{"compound": "BaSrBiSbO6", "space_group": "R3, no. 146", "method": "r2SCAN meta-GGA", "Froehlich coupling parameter of the electron polaron": 1.88, "binding energy of the electron polaron [meV]": 105, "m*_pol (electron) [mₑ]": 0.60, "Fröhlich electron-phonon coupling parameter for holes": 3.33, "h⁺ polaron binding energy [meV]": 190, "average LO phonon energy [meV]": 54}